Calculated properties

Within r²SCANh, Cu2(OH)F3 (Pc) is found to have a calculated least direct gap of 2.97 eV and a density of 4.71 g/cm³.